## Ag₃PSe₄ (Pmn2₁, #31), -0.8% biaxial strain in the (100) plane
r²SCAN results
longest Ag–neighbour distance in the first coordination sphere: 3.297 Å
εzz (z normal to the (100) plane): 0.804 %

## Zr₃Ti₂Si₃ (Cmcm, #63)
PET-OMat-S (machine-learned potential) results
volume per atom: 18.0 Å^3/atom

## YFeIrSi2 (I-4m2), +1% biaxial strain in the (001) plane
r²SCAN+rVV10 results
calculated bandgap energy: 0.00 eV

## CdSnSb₂ (Pmn2₁, #31)
TASK results
mean density of states in a window of roughly ±0.4 eV centred on EF: 0.080 states/eV per atom

## In₃Ga₃N₃PAs₂ (P1, #1), at 1.5 GPa
r²SCAN results
lattice parameter a: 6.222 Å
lattice parameter b: 6.385 Å
unit cell dimension c: 6.388 Å
mass per unit volume: 5.864 g cm⁻³
avg. NN distance rNN: 2.160 Å
minimum first-shell distance around N: 1.944 Å

## Sn2Pt3S5Se5 (P3m1)
HSE06+D3(BJ) results
calculated lowest direct bandgap: 1.176 eV

## NaCl-type BaS
QSGW results
calculated bandgap energy: 4.13 eV
experimental value: band gap = 3.8 eV (rock salt)

## Al₂B₂P₃As (P3m1, #156)
HISS+SOC results
calculated lowest direct bandgap: 1.356 eV

## TaNb3Ni8Cu4 (Fmm2), at 10 GPa
LDA results
calculated bandgap energy: 0.00 eV

## Nb10Pb7 (P-31m), -0.8% biaxial strain in the (0001) plane
r²SCAN results
mean density of states in a window of roughly ±0.4 eV centred on EF: 0.604 states/eV per atom
E_strained − E_unstrained: 1.557 meV atom⁻¹
average in-plane normal stress (+ tensile, − compressive): -1.489 GPa

## Pb2SSe (P4mm)
r²SCAN+rVV10 results
hole effective mass (harmonic mean over directions): 0.133 m_e

## Ge3Sn2SeTe4 (Imm2), +2% biaxial strain in the (001) plane
SOGGA results
E_strained − E_unstrained: 7.091 meV atom⁻¹
average in-plane normal stress (+ tensile, − compressive): 2.111 GPa